crystal; space group; case; method; remark; mean distance from the Cd site to its 2 nearest neighbours [Å]
BaCdCl2F2; #166; fixed BaHgF2Cl2 cell; PBEsol; doubtful; 2.362